Computed values

At the DFT-PBEsol level, ZrAl2ZnN4 (Pm) (external pressure of 9 GPa) shows a longest Zn–X distance (X = first-shell neighbor) of 1.996 Å and a dilatation ΔV/V of -4.656 %. At the DFT-PBE level, ordered Mg0.25Zn0.75S (Pmm2) (biaxially strained by +1% in the (001) plane) shows a longest Zn–X distance (X = first-shell neighbor) of 2.380 Å and a strain perpendicular to the (001) plane of -1.229 %. According to DFT-PBEsol, ZnCdMg2S4 (Pm) (biaxially strained by +2.25% in the (010) plane) has a longest Zn–X distance (X = first-shell neighbor) of 2.383 Å and a strain perpendicular to the (010) plane of -1.950 %. According to DFT-PBE, zinc metasilicate (ZnSiO3) (Imm2) (-2% strain applied along the [010] axis) has a longest Zn–X distance (X = first-shell neighbor) of 2.044 Å and an average transverse strain of 0.365 %. According to DFT-PBE, Zn3SO2 (Cmc2_1) (biaxially strained by +1% in the (001) plane) has a longest Zn–X distance (X = first-shell neighbor) of 2.034 Å and a strain perpendicular to the (001) plane of -0.824 %. According to DFT-PBEsol, Rb2Zn3GeAs4 (C222) (-2% biaxial strain in the (001) plane) has a longest Zn–X distance (X = first-shell neighbor) of 2.922 Å and a strain perpendicular to the (001) plane of 1.663 %. At the DFT-PBE level, Sn8ZnNi (C222) (biaxially strained by +0.75% in the (100) plane) shows a longest Zn–X distance (X = first-shell neighbor) of 2.923 Å and a strain perpendicular to the (100) plane of -0.565 %. According to DFT-PBE, Zn5Pt3 (Pmm2) has a longest Zn–X distance (X = first-shell neighbor) of 2.870 Å.